Compound & Symmetry & Case & Theory & Result \\
\hline
SrGe$_2$P$_2$ & R$\bar{3}$m & absolute temperature 300 K & r²SCAN+rVV10 & cubic anharmonicity of the forces at classical thermal amplitudes as a percentage of the harmonic term 20; % of heat-carrying phonon scattering from 4ph processes 12; 100 × κ$_C$/(κ$_P$ + κ$_C$) 2 \\
CuSnF$_6$ & P$\bar{1}$ & - & HSE06 & ε$_{inf}$ 2.24; refraction index 1.50; refractive index anisotropy (Δn) 0.032; R (below E$_g$) 0.039; electronic polarizability volume 7.32 Å³ per formula unit \\
lanthanum orthotellurate & P2$_1$2$_1$2$_1$ & absolute temperature 600 K & r²SCAN & κ$_{ph}$ 1.7 W/(m·K); monoisotopic lattice thermal conductivity 1.7 W/(m·K); lattice thermal conductivity κ$_L$ for 100 nm grains 1.4 W/(m·K); lattice thermal diffusivity α$_L$ 0.67 mm²/s; volumetric heat capacity at constant volume 2.55 MJ/(m³ K); heat-capacity-weighted anharmonic linewidth (% of frequency) 3.9 \\
ordered Ga$_{0.25}$Al$_{0.75}$N & P$\bar{4}$3m & hole carriers & r²SCAN + spin-orbit coupling & Seebeck coefficient α for a doping density of 1e+18/cm³ at 600 K 804 μV/K; Seebeck coefficient α for a doping density of 1e+19/cm³ at 600 K 606 μV/K; Seebeck coefficient α for a doping density of 1e+20/cm³ at 600 K 408 μV/K; Seebeck coefficient α for a doping density of 1e+21/cm³ at 600 K 214 μV/K \\
Sr$_2$ScO$_3$F & P4/nmm & free carriers (electrons) & r²SCAN + spin-orbit coupling & maximum power factor divided by relaxation time at 300 K 2.9 ×10¹⁰ W/(m K² s); maximum power factor divided by relaxation time at 600 K 7.3 ×10¹⁰ W/(m K² s); maximum power factor divided by relaxation time at 900 K 17 ×10¹⁰ W/(m K² s) \\
Y$_2$B$_3$C$_2$ & Cmmm & - & r²SCAN & plasma energy ħω_p 4.7 eV; root mean square electron velocity on the Fermi surface 0.59 ×10⁶ m/s; ħω_ln 38 meV; root-mean-square phonon energy ħω_2 weighted by electron–phonon coupling 54 meV; EPC constant λ × second moment of the phonon energy ⟨ω²⟩ 1600 meV²; phonon energy ħω where cumulative λ(ω) reaches λ/2 44 meV \\
α-titanium(II) oxide & - & absolute temperature 300 K & r²SCAN+U & median phonon mean free path for heat conduction 65 nm; median heat-carrier speed 4.2 km/s; median phonon scattering time for heat-carrying modes 13 ps \\
AgCu$_2$PS$_4$ & Pmn2$_1$ & - & r²SCAN & largest phonon frequency in the Brillouin zone 520 1/cm; highest long-wavelength LO phonon frequency ω$_{LO}$ 515 1/cm; ⟨ω$_{ph}$⟩ 218 1/cm; Debye characteristic temperature from the first moment of the phonon spectrum 419 K; maximum phonon gap 88 1/cm; zero-point energy 40.6 meV/atom \\
Sr$_3$In(BO$_3$)$_3$ & R$\bar{3}$ & absolute temperature 600 K & r²SCAN & phonon frequency below which 50% of the heat is carried 52 1/cm; phonon frequency below which 90% of the heat is carried 172 1/cm \\
orthorhombic CuS & Cmcm & electrons & HSE06 + spin-orbit coupling & Seebeck coefficient α for a doping density of 1e+18/cm³ at 900 K 16 μV/K; Seebeck coefficient α for a doping density of 1e+19/cm³ at 900 K 16 μV/K; Seebeck coefficient α for a doping density of 1e+20/cm³ at 900 K 17 μV/K; Seebeck coefficient α for a doping density of 1e+21/cm³ at 900 K 20 μV/K \\
Bi$_2$In$_4$S$_9$ & P2$_1$/m & - & r²SCAN+rVV10 & largest phonon frequency in the Brillouin zone 365 1/cm; highest long-wavelength LO phonon frequency ω$_{LO}$ 365 1/cm; ⟨ω$_{ph}$⟩ 181 1/cm; Debye characteristic temperature from the first moment of the phonon spectrum 347 K; maximum phonon gap 0 1/cm; zero-point energy 33.6 meV/atom \\
BiScIrO$_6$ & P$\bar{3}$1c & absolute temperature 600 K & r²SCAN & κ$_{ph}$ 1.4 W/(m·K); monoisotopic lattice thermal conductivity 1.4 W/(m·K); lattice thermal conductivity κ$_L$ for 100 nm grains 1.3 W/(m·K); lattice thermal diffusivity α$_L$ 0.48 mm²/s; volumetric heat capacity at constant volume 2.96 MJ/(m³ K); heat-capacity-weighted anharmonic linewidth (% of frequency) 5.5 \\